First-principles data

GeBiSbTe4 [P2], neutral Te interstitial, 28-atom cell, from the pure elements by LDA -> ΔE_f 0.41 eV
Hf4NiAl [P4/mcc], Vac_Ni⁰, 24-atom host supercell, chemical potentials taken from the elemental phases by HSE06 (remark: doubtful: it includes the strain energy of another functional's geometry) -> ΔE_f 2.19 eV
SrLaAsS [R3m], Vac_La⁰, 28-atom host supercell, chemical potentials taken from the elemental phases by r²SCAN -> ΔE_f 7.28 eV
Cs3SO4F [P-43m], H_i⁰, 36-atom host supercell, chemical potentials taken from the elemental phases by WC (remark: doubtful: it includes the strain energy of another functional's geometry) -> ΔE_f 2.29 eV
CaMo6Te6 [P-6], Vac_Te⁰ (site 2 of 2), 26-atom host supercell, chemical potentials taken from the elemental phases by r²SCAN -> ΔE_f 2.65 eV
LaIrPdGa2 [P4/nmm], Vac_Ga⁰ (5-fold site), 30-atom host supercell, chemical potentials taken from the elemental phases by r²SCAN -> ΔE_f 2.33 eV
Y4GaTeSe2 [P2/m], Ga_Te⁰, 32-atom host supercell, chemical potentials taken from the elemental phases by LDA (remark: doubtful: it includes the strain energy of another functional's geometry) -> ΔE_f 2.07 eV
CuGePSe [R3m], neutral Ge vacancy, 28-atom cell, from the pure elements by GGA-PBEsol -> ΔE_f 1.83 eV
NbFeNiGa [I-4m2], Fe_Nb⁰, 32-atom host supercell, chemical potentials taken from the elemental phases by mBEEF (remark: doubtful: it includes the strain energy of another functional's geometry) -> ΔE_f 0.31 eV
TiVGe [I4/mmm], Va_Ge⁰, 30-atom host supercell, chemical potentials taken from the elemental phases by GGA-PBEsol -> ΔE_f 3.95 eV
NaTl2AlF6 [Fm-3m], Vac_Al⁰, 40-atom host supercell, chemical potentials taken from the elemental phases by r²SCAN -> ΔE_f 13.11 eV
Ba3Sr2Sb3 [P6_3/mcm], Ba_Sr⁰, 32-atom host supercell, chemical potentials taken from the elemental phases by GGA-PBEsol -> ΔE_f -0.03 eV
YAgS2 [C2/m], Vac_S⁰ (site 2 of 2), 32-atom host supercell, chemical potentials taken from the elemental phases by HSE06 (remark: doubtful: it includes the strain energy of another functional's geometry) -> ΔE_f 3.29 eV
ordered In0.125Al0.875P0.375As0.625 [Cm], Vac_As⁰ (site 3 of 5), 48-atom host supercell, chemical potentials taken from the elemental phases by HSE06 (remark: doubtful: it includes the strain energy of another functional's geometry) -> ΔE_f 4.65 eV
ScOsGe [P-62m], Os_Ge⁰ (next to 6 Os and 3 Sc), 27-atom host supercell, chemical potentials taken from the elemental phases by r²SCAN -> ΔE_f 2.77 eV
HfZr5N6 [P-6m2], neutral Zr-on-Hf antisite, 48-atom cell, from the pure elements by r2SCAN+SOC (remark: doubtful: it includes the strain energy of another functional's geometry) -> ΔE_f -0.07 eV
Ca2SnS4 [Ama2], S_i⁰, 28-atom host supercell, chemical potentials taken from the elemental phases by PET-OMat-S (machine-learned potential) -> ΔE_f 0.70 eV
SrCdSbBr [R-3m], H_i⁰, 32-atom host supercell, chemical potentials taken from the elemental phases by r2SCAN+D3(BJ) -> ΔE_f 1.25 eV
La4PdNi [P4/mcc], Vac_La⁰, 24-atom host supercell, chemical potentials taken from the elemental phases by GGA-PBEsol -> ΔE_f 1.45 eV
Ba8AgAs5 [I-4], Ag_As⁰ (site 1 of 2), 28-atom host supercell, chemical potentials taken from the elemental phases by GGA-PBEsol (remark: doubtful) -> ΔE_f 2.68 eV
Al6N4PSb [Cm], neutral Al vacancy (site 1 of 6), 24-atom cell, from the pure elements by SevenNet-0 (machine-learned potential) -> ΔE_f 2.15 eV
SnSi2Ge3 [Cc], Vac_Sn⁰, 36-atom host supercell, chemical potentials taken from the elemental phases by GGA-PBEsol (remark: doubtful) -> ΔE_f 2.46 eV
Sr2CaCu2 [P4/mbm], neutral Sr-on-Ca antisite, 30-atom cell, from the pure elements by SG4 (remark: doubtful: it includes the strain energy of another functional's geometry) -> ΔE_f 0.10 eV
Y3Ag2Si4 [C2/m], Si_i⁰, 27-atom host supercell, chemical potentials taken from the elemental phases by optPBE-vdW (remark: doubtful: it includes the strain energy of another functional's geometry) -> ΔE_f 1.51 eV